Calculated properties

With rev-vdW-DF2, we obtain for the reaction BH3* → BH2* + H* on Mo(110) precovered with 2.9 (CH3)3CN per nm² (1.75 nm² cell) (remark: the barrier may be too high, as the path starts above the reactants' lowest state) a B–H distance in the transition state, breaking bond of 1.80 Å, an imaginary frequency of the transition state (magnitude, rigid slab) of 646 cm^-1, a net atomic Bader charges summed over the adsorbate in the transition state of -0.93 e and a zero-point energy contribution to the forward activation barrier of -0.10 eV.